First-principles data

Calculations on substitutional phosphorus on the carbon site in Hf₄ZrC₄ [I4/m] (1 in 16) with r2SCAN+SOC (remark: doubtful: it includes the strain energy of another functional's geometry) yield a substitutional energy of 0.52 eV.

Calculations on substitutional lutetium on the barium site in ordered Ba₀.₅Ca₀.₅NiSi [P4mm] (1 in 4) with r2SCAN+SOC yield a DOS within ~0.4 eV of E_F of 0.667 states/eV per atom.

With r2SCAN+rVV10, we obtain for substitutional platinum on the iridium site in SrCa₂LaIr [P2/m] (1 in 6) (remark: doubtful: it includes the strain energy of another functional's geometry) a substitutional energy of -1.10 eV.

Calculations on In₂Ga₂ZnCuO₈ [Pm] with SevenNet-l3i5 (machine-learned potential) yield a mean atomic volume of 12.1 Å³/atom.

With TM, we obtain for CmO [Fm3̄m] (remark: not the ground state) a maximum atom-resolved spin moment of 6.372 μB.

Calculations on the (11-20) surface of Ru3PtAl4 [R-3m] (10.5 Å film) with r2SCAN+SOC yield a DOS within ~0.2 eV of E_F of 0.451 states/eV per atom.

With HSE06, we obtain for the (100) face of ordered HgS₀.₄Se₀.₄Te₀.₂ [I4̄m2] (8.7 Å film) a theoretical energy gap of 1.17 eV.

With PBEsol, we obtain for the (001) face of NiTi₂O₅ [Cmcm] (9.8 Å film) a maximum atom-resolved spin moment of 1.498 μB.

With HSE06, we obtain for the (110) face of Ca₃Mg₄La [P4/mmm] (8.3 Å film) a theoretical energy gap of 0.00 eV.

With PBEsol, we obtain for lithium hexafluorotitanate [P3̄1m] a K_0 of 61 GPa.

With vdW-DF2, we obtain for the (110) face of Zr₂N₂O [C2/m] (11.7 Å film) a VBM depth below vacuum of 5.31 eV.

Calculations on TiNb₅Mo₆ [Immm] with r²SCAN yield an a-axis length of 4.536 angstrom, a unit cell dimension b of 6.419 angstrom and a c lattice constant of 13.61 angstrom.

With LDA, we obtain for substitutional bismuth on the tellurium site in PtSeTe [P3̄m1] (25% Bi) a DOS within ~0.4 eV of E_F of 0.371 states/eV per atom.

Calculations on ordered NaBr₀.₂I₀.₈ [I4/mmm] with PET-MAD-S 1.6 (machine-learned potential) yield a K_0 of 19 GPa.

Calculations on CrTi₂Te₄ [C2/m] with PBEsol+DMFT yield a largest paramagnetic-state d-shell local moment at long times of 3.542 μB and a largest instantaneous d-shell magnetic moment of 3.754 μB.

With r2SCAN+D3(BJ)+SOC, we obtain for the (100) face of Nb₂Ir₂In [P4/mbm] (11.5 Å film) a DOS within ~0.2 eV of E_F of 0.718 states/eV per atom.